DFT results

DFT (PBE) predicts that cubic Ru3W in Pm-3m, cubic has a B_0 of 315 GPa.
DFT (PBEsol) predicts that Hg2SSe in P3m1 has a B_0 of 55 GPa.
PET-OMAD-S (machine-learned potential) predicts that orthorhombic HgMg2Se2S in Cmc21, orthorhombic has a B_0 of 49 GPa.
PET-OMat-S (machine-learned potential) predicts that orthorhombic TiWC in Pna21, orthorhombic has a B_0 of 245 GPa.